First-principles data

Co2IrPd2Si5 (P4mm) (at 6 GPa) was studied in AM05, where its DOS near EF (about ±0.2 eV) equals 0.564 states/eV per atom. WMo (Cmmm) (-1.2% biaxial strain in the (001) plane) was studied in WC, where its DOS near EF (about ±0.2 eV) equals 0.546 states/eV per atom and its mean biaxial stress (tension positive) equals -6.154 GPa. Bi2Y (Cmcm, No. 63) was studied in DFT-LDA (remark: doubtful), where its DOS near EF (about ±0.2 eV) equals 0.515 states/eV per atom. InBP2 (R3m, No. 160) was studied in PBE+D3, where its DOS near EF (about ±0.2 eV) equals 0.063 states/eV per atom. Within DFT (PBE), double perovskite FeCrLa2O6 (R-3, No. 148) (-1% [0001] uniaxial strain) (remark: not the ground state) is found to have a DOS near EF (about ±0.2 eV) of 0.620 states/eV per atom, a near-EF spin polarization of 12.32 %, a largest on-site spin moment of 3.834 μB, a total energy per atom referenced to zero strain of 0.852 meV atom⁻¹ and a uniaxial stress σ (positive in tension) of -1.980 GPa. Within DFT (PBE), PdPt2IrSi4 (Pm, No. 6) is found to have a DOS near EF (about ±0.2 eV) of 0.251 states/eV per atom. Within DFT (PBEsol), GeSi3C3Sn (R3m, No. 160) (uniaxially strained by +1% along [1-100], zero transverse strain) is found to have a DOS near EF (about ±0.2 eV) of 0.138 states/eV per atom, a total energy per atom referenced to zero strain of 1.138 meV atom⁻¹ and a uniaxial stress σ (positive in tension) of 2.659 GPa. MoSiC2 (P-4m2, No. 115) was studied in WC, where its DOS near EF (about ±0.2 eV) equals 0.682 states/eV per atom and its average Fermi velocity equals 3.831 10⁵ m/s. Within DFT-LDA, NiRu (R-3m, No. 166) is found to have a DOS near EF (about ±0.2 eV) of 1.336 states/eV per atom and an average Fermi velocity of 3.676 10⁵ m/s. Within DFT (PBE), MnNiO2 (P4/mmm) is found to have a DOS near EF (about ±0.2 eV) of 0.572 states/eV per atom, an average Fermi velocity of 2.895 10⁵ m/s, a near-EF spin polarization of -38.89 % and a largest on-site spin moment of 4.140 μB. Within vdW-DF, Sn2PdAg5 (Pmm2, No. 25) is found to have a DOS near EF (about ±0.2 eV) of 0.301 states/eV per atom. AuCuTe (Cmcm, No. 63) was studied in DFT (PBE) (remark: doubtful: it relaxed to a cell whose proportions differ from the given one's by over 8%), where its DOS near EF (about ±0.2 eV) equals 0.137 states/eV per atom.